Simulation summary

Compound; Symmetry; System; Functional; Remark; Result
RuCu2; P-3m1; -; DFT (LDA); -; "D(E) averaged from about 0.2 eV below to about 0.2 eV above E_F 0.834 states/eV per atom; mean Fermi velocity ⟨v_F⟩ 4.311 10⁵ m/s"
NiPtGe; F-43m; -; MS1; -; "D(E) averaged from about 0.2 eV below to about 0.2 eV above E_F 0.554 states/eV per atom; mean Fermi velocity ⟨v_F⟩ 4.907 10⁵ m/s"
BaMg2Ge2; I4/mmm; -; r2SCAN+SOC; -; D(E) averaged from about 0.2 eV below to about 0.2 eV above E_F 0.230 states/eV per atom
YV2Ga2; I4/mmm; at 10 gigapascals; AM05; -; D(E) averaged from about 0.2 eV below to about 0.2 eV above E_F 0.915 states/eV per atom
TiMo3N4; P-3m1; -; DFT (r2SCAN); doubtful: the average over energy may be far from the value at the Fermi level itself, and can even change the other way; D(E) averaged from about 0.2 eV below to about 0.2 eV above E_F 0.413 states/eV per atom
Sc6AlGaN2; Fm-3m; -; DFT (LDA); -; D(E) averaged from about 0.2 eV below to about 0.2 eV above E_F 0.470 states/eV per atom
Y4TiAl5; P4/mmm; -; AM05; -; "D(E) averaged from about 0.2 eV below to about 0.2 eV above E_F 0.525 states/eV per atom; spin polarization P close to the Fermi level -14.72 %; maximum atom-resolved spin moment 0.527 μ_B"
V3S5Se; P3m1; using the Mo3S5Se cell parameters; r2SCAN+D3(BJ); -; "D(E) averaged from about 0.2 eV below to about 0.2 eV above E_F 0.215 states/eV per atom; spin polarization P close to the Fermi level -70.93 %; maximum atom-resolved spin moment 0.975 μ_B"